Calculated properties

With rev-vdW-DF2, we obtain for the band of the twist of NH2 bonded to two Si (mixed with the Mo-N stretch of N bonded to Mo and Si; one mode per cell) at the reacting site before the step N-MoF5* + N2H4 → N-MoF4(NHNH2)* + HF (earlier: MoF6 binds at N-H and loses F as HF; one surface proton had also moved) on β-Si3N4(0001) with NH2 and NH coverages of 6.0 and 6.0 nm⁻² (in-plane cell area of 1.5 nm²) (remark: not checked against measurements) a surface-normal component of the infrared intensity per cell of 11 km/mol.
With rev-vdW-DF2, we obtain for the band of the antisymmetric Hf-N stretch of N bonded to two C and Hf (mixed with the rock of CH3 bonded to N; symmetric N-C stretch of CH3 bonded to N; one mode per cell) at the reacting site after the step Ge-O-H* + Hf(NMe2)4 → Ge-O-Hf(NMe2)3* + HNMe2 (earlier: GeCl4 binds at O-H and loses Cl as HCl, then H2O replaces the grafted group's Cl with OH, releasing HCl (three times)) on α-cristobalite SiO2(101) surface with 4.9 single silanol groups per nm² (in-plane cell area of 1.6 nm²) (remark: not checked against measurements; the product may have lower forms) a surface-normal component of the infrared intensity per cell of 1.7 km/mol.
With r2SCAN+rVV10, we obtain for the band of the bend of SiH bonded to Ge and two Si (2 modes per cell) at the reacting site before the step SiH2Cl* → SiH* + HCl(g) (at two bonded surface atoms (Ge-SiH2Cl and Ge-H)) on otherwise H-passivated (110) surface of Si (in-plane cell area of 1.3 nm²) (remark: not checked against measurements) a surface-normal component of the infrared intensity per cell of 1.3 km/mol.